Calculations on MgCuAs2 in Fmmm with r2SCAN yield a modulus of the copper nuclear quadrupole coupling e²Qq/h of 6.28 MHz and a highest zero-field quadrupole resonance frequency of the Cu nuclei of 3.51 MHz.
Calculations on LiCuF5 in C2/c with r2SCAN yield a modulus of the copper nuclear quadrupole coupling e²Qq/h of 42.3 MHz and a highest zero-field quadrupole resonance frequency of the Cu nuclei of 21.2 MHz.
With r2SCAN, we obtain for HfRh3Zn2 in P-3m1 a modulus of the zinc nuclear quadrupole coupling e²Qq/h of 0.804 MHz and a highest zero-field quadrupole resonance frequency of the Zn nuclei of 0.241 MHz.
With r²SCAN+rVV10, we obtain for CrGeTe4 in Imma a modulus of the germanium nuclear quadrupole coupling e²Qq/h of 9.22 MHz and a highest zero-field quadrupole resonance frequency of the Ge nuclei of 1.46 MHz.
With r2SCAN, we obtain for Zr2PdZn6 in P-3m1 a modulus of the palladium nuclear quadrupole coupling e²Qq/h of 37.6 MHz, a highest zero-field quadrupole resonance frequency of the Pd nuclei of 11.3 MHz, an electric field gradient Vzz at Zn of -1.68 ×10²¹ V/m², an asymmetry parameter η of the Zn EFG tensor of 0.58, a modulus of the zinc nuclear quadrupole coupling e²Qq/h of 4.95 MHz and a highest zero-field quadrupole resonance frequency of the Zn nuclei of 1.40 MHz.
Calculations on C14H16CoN6O4S2 in P-1 with r²SCAN+rVV10 yield a modulus of the sulfur nuclear quadrupole coupling e²Qq/h of 36.3 MHz and a highest zero-field quadrupole resonance frequency of the S nuclei of 18.2 MHz.
Calculations on Ca8Mg2Cu in C2/m with r2SCAN yield a modulus of the copper nuclear quadrupole coupling e²Qq/h of 25.1 MHz and a highest zero-field quadrupole resonance frequency of the Cu nuclei of 13.1 MHz.
With r2SCAN, we obtain for Sc2Mg3Cu2 in Cmmm a modulus of the copper nuclear quadrupole coupling e²Qq/h of 28.2 MHz and a highest zero-field quadrupole resonance frequency of the Cu nuclei of 15.5 MHz.
With r2SCAN, we obtain for La(SO4)(OH) in P21/c a modulus of the hydrogen nuclear quadrupole coupling e²Qq/h of 0.282 MHz, a highest zero-field quadrupole resonance frequency of the H nuclei of 0.213 MHz, an electric field gradient Vzz at S of 1.51 ×10²¹ V/m², an asymmetry parameter η of the S EFG tensor of 0.52, a modulus of the sulfur nuclear quadrupole coupling e²Qq/h of 2.54 MHz and a highest zero-field quadrupole resonance frequency of the S nuclei of 1.33 MHz.
Calculations on ZrAuAl in P-62m with r2SCAN yield a modulus of the aluminum nuclear quadrupole coupling e²Qq/h of 3.21 MHz and a highest zero-field quadrupole resonance frequency of the Al nuclei of 0.935 MHz.
With r²SCAN+rVV10, we obtain for Sr2GeBr6 in P21/c a modulus of the germanium nuclear quadrupole coupling e²Qq/h of 9.24 MHz and a highest zero-field quadrupole resonance frequency of the Ge nuclei of 1.43 MHz.
With r2SCAN, we obtain for CuHfSnS4 in Imma a modulus of the hafnium nuclear quadrupole coupling e²Qq/h of 658 MHz, a highest zero-field quadrupole resonance frequency of the Hf nuclei of 139 MHz, an electric field gradient Vzz at Sn of 2.63 ×10²¹ V/m² and an asymmetry parameter η of the Sn EFG tensor of 0.31.
With r2SCAN, we obtain for SrLaPdAg in Amm2 a modulus of the lanthanum nuclear quadrupole coupling e²Qq/h of 25.4 MHz, a highest zero-field quadrupole resonance frequency of the La nuclei of 5.32 MHz, an electric field gradient Vzz at Pd of 7.28 ×10²¹ V/m², an asymmetry parameter η of the Pd EFG tensor of 0.86, a modulus of the palladium nuclear quadrupole coupling e²Qq/h of 116 MHz and a highest zero-field quadrupole resonance frequency of the Pd nuclei of 31.4 MHz.
With r2SCAN, we obtain for CaMg6Ga in Amm2 a modulus of the gallium nuclear quadrupole coupling e²Qq/h of 26.7 MHz and a highest zero-field quadrupole resonance frequency of the Ga nuclei of 14.0 MHz.
Calculations on TlAg2SbCl6 in R-3 with r²SCAN+rVV10 yield a modulus of the antimony nuclear quadrupole coupling e²Qq/h of 0.175 MHz, a highest zero-field quadrupole resonance frequency of the Sb nuclei of 0.053 MHz, an electric field gradient Vzz at Cl of 11.2 ×10²¹ V/m², an asymmetry parameter η of the Cl EFG tensor of 0.12, a modulus of the chlorine nuclear quadrupole coupling e²Qq/h of 22.2 MHz and a highest zero-field quadrupole resonance frequency of the Cl nuclei of 11.1 MHz.
With r2SCAN, we obtain for Ca2ZrF8 in I-42m a modulus of the zirconium nuclear quadrupole coupling e²Qq/h of 37.8 MHz and a highest zero-field quadrupole resonance frequency of the Zr nuclei of 11.3 MHz.
Calculations on CaZrAu2Ga2 in P-6m2 with r2SCAN yield a modulus of the zirconium nuclear quadrupole coupling e²Qq/h of 8.95 MHz, a highest zero-field quadrupole resonance frequency of the Zr nuclei of 2.69 MHz, an electric field gradient Vzz at Ga of 8.05 ×10²¹ V/m², an asymmetry parameter η of the Ga EFG tensor of 0.00, a modulus of the gallium nuclear quadrupole coupling e²Qq/h of 33.3 MHz and a highest zero-field quadrupole resonance frequency of the Ga nuclei of 16.6 MHz.
With r2SCAN, we obtain for ScTa2NbC4 in P2/m a modulus of the niobium nuclear quadrupole coupling e²Qq/h of 19.8 MHz and a highest zero-field quadrupole resonance frequency of the Nb nuclei of 3.27 MHz.
Calculations on La5As2O10Cl in C2/m with r2SCAN yield a modulus of the chlorine nuclear quadrupole coupling e²Qq/h of 6.81 MHz and a highest zero-field quadrupole resonance frequency of the Cl nuclei of 3.91 MHz.
With r2SCAN, we obtain for K2MgHF3 in Immm a modulus of the magnesium nuclear quadrupole coupling e²Qq/h of 1.67 MHz, a highest zero-field quadrupole resonance frequency of the Mg nuclei of 0.478 MHz, an electric field gradient Vzz at H of 0.62 ×10²¹ V/m², an asymmetry parameter η of the H EFG tensor of 0.02, a modulus of the hydrogen nuclear quadrupole coupling e²Qq/h of 0.043 MHz and a highest zero-field quadrupole resonance frequency of the H nuclei of 0.032 MHz.
Calculations on SrCa2Zn2 in Cmmm with r2SCAN yield a modulus of the calcium nuclear quadrupole coupling e²Qq/h of 1.37 MHz, a highest zero-field quadrupole resonance frequency of the Ca nuclei of 0.293 MHz, an electric field gradient Vzz at Zn of -3.06 ×10²¹ V/m², an asymmetry parameter η of the Zn EFG tensor of 0.46, a modulus of the zinc nuclear quadrupole coupling e²Qq/h of 9.04 MHz and a highest zero-field quadrupole resonance frequency of the Zn nuclei of 2.61 MHz.
Calculations on TbNiBC in P4/nmm with r2SCAN yield a modulus of the boron nuclear quadrupole coupling e²Qq/h of 1.60 MHz, a highest zero-field quadrupole resonance frequency of the B nuclei of 0.801 MHz, an electric field gradient Vzz at C of -1.78 ×10²¹ V/m² and an asymmetry parameter η of the C EFG tensor of 0.00.
With r2SCAN, we obtain for Ti4TaN4 in I4/m a modulus of the tantalum nuclear quadrupole coupling e²Qq/h of 1779 MHz, a highest zero-field quadrupole resonance frequency of the Ta nuclei of 381 MHz, an electric field gradient Vzz at N of -0.79 ×10²¹ V/m², an asymmetry parameter η of the N EFG tensor of 0.06, a modulus of the nitrogen nuclear quadrupole coupling e²Qq/h of 0.390 MHz and a highest zero-field quadrupole resonance frequency of the N nuclei of 0.299 MHz.
With r2SCAN, we obtain for TaNbVRu in P4mm a modulus of the niobium nuclear quadrupole coupling e²Qq/h of 3.77 MHz, a highest zero-field quadrupole resonance frequency of the Nb nuclei of 0.629 MHz, an electric field gradient Vzz at V of 3.76 ×10²¹ V/m², an asymmetry parameter η of the V EFG tensor of 0.00, a modulus of the vanadium nuclear quadrupole coupling e²Qq/h of 4.73 MHz and a highest zero-field quadrupole resonance frequency of the V nuclei of 1.01 MHz.